## Bi2FeSe4, 2D sheet, biaxially strained in plane by +3%
revPBE results
net magnetization: 0.57 Bohr magnetons per atom

## TmVO4 in I41/amd
r2SCAN results
net magnetization: 0.33 Bohr magnetons per atom

## trigonal Ni2Co4FeMn in P3m1, +2% (0001) biaxial strain
LDA results
net magnetization: 1.01 Bohr magnetons per atom

## rhombohedral MnLiF3 in R-3
r2SCAN results
remark: not the ground state
net magnetization: 1.00 Bohr magnetons per atom

## cubic iron (Fe) in Im-3m, AFM stacking of FM (001) layers
rSCAN results
net magnetization: 0.00 Bohr magnetons per atom
lab value: Fe (Im-3m): saturation moment per atom = 2.221 μB (extrapolated to 0 K)

## triclinic FeCo in P-1
TPSS results
net magnetization: 2.20 Bohr magnetons per atom
lab value: FeCo (Pm-3m): saturation moment per atom = 2.4 μB (nearly complete atomic order)

## InVO3 in R3c, -1.2% uniaxial strain along [0001]
PBEsol results
net magnetization: 0.39 Bohr magnetons per atom

## tetragonal NbRuSr2O6 in P4/mmm, at 3 gigapascals
PBEsol results
remark: doubtful
net magnetization: 0.07 Bohr magnetons per atom

## rhombohedral CoCu in R-3m
LDA results
net magnetization: 0.76 Bohr magnetons per atom

## MnNi2Zn in Pmmm, +3% shear strain between [010] and [100]
WC results
net magnetization: 1.08 Bohr magnetons per atom

## filled skutterudite Co4LaSb12
PBE results
net magnetization: 0.00 Bohr magnetons per atom

## BaNi3Mn4O12 in R-3
r2SCAN results
net magnetization: 0.90 Bohr magnetons per atom

## tetragonal Gd2SiMoO8 in I-4
PBEsol results
net magnetization: 1.17 Bohr magnetons per atom

## TiCo3 in I4/mmm
r2SCAN+rVV10 results
remark: doubtful
net magnetization: 0.88 Bohr magnetons per atom

## CoBrCl, sheet
PBE results
net magnetization: 1.00 Bohr magnetons per atom

## Mn2SeTe in C222
RPBE results
net magnetization: 0.00 Bohr magnetons per atom

## TiCoGe in P-62m
LDA results
net magnetization: 0.00 Bohr magnetons per atom

## RhCo4 in R-3m
PBEsol results
net magnetization: 1.49 Bohr magnetons per atom

## orthorhombic Ti2MoHfO8 in Cmm2
HSEsol results
net magnetization: 0.17 Bohr magnetons per atom

## Ca4CrRe2O12 in R-3m
PBE+U results
net magnetization: 0.10 Bohr magnetons per atom

## orthorhombic CuNi3Co4 in Pmmm, +3% strain applied along the [010] axis
LDA results
net magnetization: 1.04 Bohr magnetons per atom

## monoclinic ReSnSe4 in P2/m, at 1.5 gigapascals
rev-vdW-DF2 results
net magnetization: 0.00 Bohr magnetons per atom

## trigonal BiInCoNi2 in P3m1
WC results
net magnetization: 0.36 Bohr magnetons per atom

## SrMnO3 in Pm-3m
WC results
net magnetization: 0.00 Bohr magnetons per atom

## tetragonal CoFeMn2 in P4mm, +1.5% equibiaxial strain in (110), other strain components zero
PBE results
net magnetization: 1.71 Bohr magnetons per atom

## cubic BiFeO3 in Pm-3m
r2SCAN results
net magnetization: 0.81 Bohr magnetons per atom
lab value: BiFeO3 (perovskite): saturation moment per atom = 0.01 μB (in a saturating field, 5 K, weak ferromagnetism of canted antiferromagnet, epitaxial film, SQUID magnetometry)

## tetragonal Ni3Pt3Fe2 in P4mm, -0.75% (001) biaxial strain
PBEsol results
net magnetization: 1.14 Bohr magnetons per atom

## tetragonal CoRhFe2 in P4/mmm, under +2.25% shear between [100] and [001]
PBE results
net magnetization: 2.14 Bohr magnetons per atom

## KCuVN2 in P-4m2, +2% uniaxial strain along [110]
WC results
net magnetization: 0.19 Bohr magnetons per atom

## Mn7FeNi8 in Fmmm
PBEsol results
net magnetization: 2.14 Bohr magnetons per atom

## tetragonal V2AgLaO6 in P4/mmm, at 8 gigapascals
SCAN results
net magnetization: 0.20 Bohr magnetons per atom

## tetragonal VMg7 in I4/mmm, +2.4% (110) biaxial strain
LDA results
net magnetization: 0.00 Bohr magnetons per atom